First-principles data

Ti2RhSi2 in #127, As_Si defect, 1 in 12 by r²SCAN -> ΔE_sub 0.3 eV